Computed values

Task: estimate the r2SCAN+rVV10 with HSE06 band edges result for an IrGe(101) contact on cubic GeTe(111) (remark: this method failed a lab check: a barrier's change between two metals on one substrate).
Answer: n-type SBH 0.08 eV and p-type SBH 0.20 eV

Q: What does r2SCAN with HSE06 band edges give for the PdCoO2/ZnO(0001) contact (remark: this method failed its lab check)?
A: The n-type SBH is 1.30 eV and the p-type SBH is 1.20 eV.